Simulation summary

[DFT (r2SCAN)] Bi2SbS in R-3m, No. 166: N(E) within ~0.2 eV of EF = 0.537 states/eV per atom, ⟨vF⟩ = 9.528 10⁵ m/s
[r2SCAN+D3(BJ)] NbSnS2Se2 in P-3m1, No. 164, (0001) plane strained biaxially by -2.4%: N(E) within ~0.2 eV of EF = 0.330 states/eV per atom, elastic strain energy = 14.15 meV per atom, mean biaxial stress (tension positive) = -4.372 GPa
[DFT-PBEsol] AgSb2Sn in P4mm, No. 99: N(E) within ~0.2 eV of EF = 0.522 states/eV per atom, ⟨vF⟩ = 8.916 10⁵ m/s
[DFT (r2SCAN)] NiAu2Zn in Fm-3m, No. 225: N(E) within ~0.2 eV of EF = 0.443 states/eV per atom, ⟨vF⟩ = 7.935 10⁵ m/s, direction-averaged Drude plasma frequency = 7.388 eV, ρ0λ averaged over transport directions = 7.632 10⁻¹⁶ Ω m²
[LAK] AgB in P-3m1, No. 164, cell parameters taken from PtB: N(E) within ~0.2 eV of EF = 0.341 states/eV per atom, ⟨vF⟩ = 7.375 10⁵ m/s
[r2SCAN+SOC] CuGePSe in R3m, No. 160: N(E) within ~0.2 eV of EF = 0.130 states/eV per atom
[LDA (VWN)] ZrMoS3Te in P3m1: N(E) within ~0.2 eV of EF = 0.734 states/eV per atom, maximum local spin moment = 0.000 μB
[optB88-vdW] Nb2IrPt5 in I4/mmm, No. 139, uniaxially strained by -3% along [100], zero transverse strain: N(E) within ~0.2 eV of EF = 0.942 states/eV per atom
[optB86b-vdW] Rh2AlSi2 in P-3m1, No. 164, cell parameters taken from Ni2AlSi2: N(E) within ~0.2 eV of EF = 0.208 states/eV per atom
[DFT (r2SCAN)] LaRu2As2 in I4/mmm, No. 139: N(E) within ~0.2 eV of EF = 0.487 states/eV per atom, direction-averaged Drude plasma frequency = 4.163 eV, basal-plane Drude plasma energy ħω_p = 3.422 eV, free-carrier plasma energy in the c direction = 5.345 eV, ρ0λ averaged over transport directions = 15.20 10⁻¹⁶ Ω m², ρλ figure of merit for basal-plane transport = 22.51 10⁻¹⁶ Ω m²
[hybrid DFT (HSE06)] LaCuAl2Ga in I4mm, No. 107, (001) plane strained biaxially by -1.5%: N(E) within ~0.2 eV of EF = 0.214 states/eV per atom, elastic strain energy = 3.158 meV per atom, mean biaxial stress (tension positive) = -1.726 GPa
[optB88-vdW] Sr2P in I41/amd, No. 141: N(E) within ~0.2 eV of EF = 0.810 states/eV per atom
[hybrid DFT (HSE06)] CdSn2As2 in R-3m, No. 166, [11-20], [1-100] shear strain component = +4.5%: N(E) within ~0.2 eV of EF = 0.250 states/eV per atom, elastic strain energy = 4.319 meV per atom, shear stress τ = 1.300 GPa
[DFT (r2SCAN)] TaNb3AsBi3 in Pmm2, No. 25, uniaxial [010] strain of -2.4%: N(E) within ~0.2 eV of EF = 0.261 states/eV per atom, elastic strain energy = 4.341 meV per atom, uniaxial stress (+ tensile, − compressive) = -2.620 GPa
[DFT (r2SCAN)] FeCu2Ga4 in I4/mmm, No. 139, (100) biaxial strain, ε∥ = -3%, ε⊥ = 0: N(E) within ~0.2 eV of EF = 0.446 states/eV per atom, elastic strain energy = 26.27 meV per atom, mean biaxial stress (tension positive) = -10.96 GPa
[AM05] Ti2Mo2C3 in C2/m, No. 12, (001) plane strained biaxially by +2.25%: N(E) within ~0.2 eV of EF = 0.396 states/eV per atom, elastic strain energy = 17.18 meV per atom, mean biaxial stress (tension positive) = 10.41 GPa
[DFT-PBEsol] VRh in Cmmm, No. 65, (100) plane strained biaxially by +3%: N(E) within ~0.2 eV of EF = 0.775 states/eV per atom, ⟨vF⟩ = 2.474 10⁵ m/s, elastic strain energy = 23.12 meV per atom, mean biaxial stress (tension positive) = 9.312 GPa
[DFT (LDA)] TlAs in P4/nmm, No. 129 (remark: doubtful): N(E) within ~0.2 eV of EF = 0.425 states/eV per atom
[DFT (r2SCAN)] Pt3Cu in P4/mmm: N(E) within ~0.2 eV of EF = 1.315 states/eV per atom, ⟨vF⟩ = 3.573 10⁵ m/s, direction-averaged Drude plasma frequency = 7.200 eV, basal-plane Drude plasma energy ħω_p = 7.630 eV, free-carrier plasma energy in the c direction = 6.251 eV, ρ0λ averaged over transport directions = 5.200 10⁻¹⁶ Ω m²
[rMS-RPBEl] CoNiW2As4 in P-3m1, on the lattice of CoNiW2P4: N(E) within ~0.2 eV of EF = 0.282 states/eV per atom
[r2SCAN+rVV10] HfNi2Si2 in I4/mmm, No. 139: N(E) within ~0.2 eV of EF = 0.488 states/eV per atom
[PBEsol+U] SrCaPt2Ge6 in Amm2, No. 38, cell parameters taken from BaSrPt2Ge6: N(E) within ~0.2 eV of EF = 0.320 states/eV per atom
[DFT (LDA)] Ir4Ga3Ge in P4/mmm: N(E) within ~0.2 eV of EF = 0.311 states/eV per atom
[WC] Ti3Ir2ZnGa2Al in Amm2: N(E) within ~0.2 eV of EF = 0.748 states/eV per atom